{"compound": "cubic SnF2 (tin difluoride)", "space_group": "Fm-3m", "system": "(111)-oriented surface, 6.7 Å film", "method": "HSE06@PBE", "calculated minimum direct band gap [eV]": 5.150}
{"compound": "hexagonal InGaO3", "space_group": "P63/mmc", "system": "(10-10) surface, 8.6 Å film", "method": "HSE06@PBE", "calculated minimum direct band gap [eV]": 2.993, "lab value": "bulk InGaO3 (β-Ga2O3 type, C2/m): band gap = 3.3 eV (approximate)"}